DFT results

Si(111) terminated with one H per outermost Si atom, etch step (*Si)GeHF2 → *SiH + GeF2(g) (GeF2 leaving), 1.15 nm² surface cell by r2SCAN+rVV10 => Si-H separation at the saddle point (bond formed in the reaction) 1.93 Å, Ge-H separation at the saddle point (bond broken in the reaction) 1.74 Å, Ge-Si separation at the saddle point (bond broken in the reaction) 2.41 Å, lower bound on ν‡, the imaginary frequency at the saddle point 345 cm⁻¹
amorphous SiO2 with 4.1 OH per nm², etch step (*O)3SiF + H2(g) → (*O)2SiHF + *OH (H2 breaking the Si-O back bond), at the Si that starts bonded to F at 1.58, O at 1.60, O at 1.61 and O at 1.63 Å, whose 1.63 Å bond breaks, 1.45 nm² cell by r2SCAN+rVV10 (remark: one patch of a glass that a learned potential made; one site of one small amorphous model; the reference surface relaxed to a lower form; the surface is metastable, as it has a lower form) => Si-H distance at the transition state (a bond that the reaction forms) 1.64 Å, O-H distance at the transition state (a bond that the reaction forms) 1.18 Å, TS bond distance of the H–H bond cleaved in the reaction 1.09 Å, scissile Si–O bond length in the transition structure 1.89 Å, ν_imag(TS) (lower bound) 1206 cm⁻¹